VNi intermetallic (P4/mmm), (1 1 0) slab, NSP calculation
functional: r2SCAN
surface energy γ: 2.89 J m⁻²

YRh2Sn intermetallic (I4/mmm), (1 1 2) slab
functional: r2SCAN
surface energy γ: 1.10 J m⁻²